Simulation summary

fluorinated monoclinic HfO2(-111) surface at a F coverage of 18.3 nm⁻², ligand transfer F* + CH3COOH → CH3COO* + HF, which hands CH3COO to a top Hf atom (originally bonded to 5 F and 3 O), in-plane supercell area: 1.31 nm2 / RPBE//r2SCAN+rVV10 (remark: not checked against measurements; the starting site has a lower form; the surface is metastable, as it has a lower form) / E_ads before reaction (negative = bound) -0.30 eV
pseudomorphic Si0.5Ge0.5 on Si(001), Si atom (bonded to 3 Si at 2.34 to 2.48 Å; 2.0 Å from the defect's centre; 7.7 Å into the Si0.5Ge0.5 from the other interface) at a Ge vacancy (charge 0; 7.8 Å into the Si0.5Ge0.5 from the interface) in a stack / HSE06 ΔSCF (remark: atoms' shifts narrowly missed their lab check; one small model of the interface; the frozen core made Si's shifts 12% too large in test molecules) / Si 2p core-level shift relative to the same atom in the defect-free structure 0.05 eV
amorphous InGaZnO_x (In/Ga/Zn molar ratio 1/2/1), O atom (bonded to 2 In, 1 Ga and 1 Zn; to 2 In and 1 Ga without the defect; 2.64 Å from the defect) at interstitial H (charge -1; as H on metal; nearest metals In at 1.7 Å, Ga at 2.5 Å, Ga at 3.1 Å, Ga at 3.1 Å and In at 3.2 Å) / r2SCAN meta-GGA (remark: not checked against measurements; a learned potential made the glass; usually not the lowest form at this charge; without the cell's charged background, about 0.2 eV higher per unit of positive charge; with the core hole its sign may differ) / initial-state O 1s core-level shift (CLS) from the mean O binding energy in the defect-free film 0.30 eV / initial-state O 1s core-level binding energy shift relative to the same atom in the defect-free structure -0.19 eV
ligand-exchange intermediate for MoH(O)2Br(g) + BH3(g) → MoH2(O)2(g) + BH2Br(g), singlet, whose only reacting bonds are the old Mo-Br and the new Mo-H, off the path / ωB97M-V//ωB97X-D3(BJ) (remark: not checked against measurements) / H − H(separated reactants) at 298 K -163.2 kJ mol⁻¹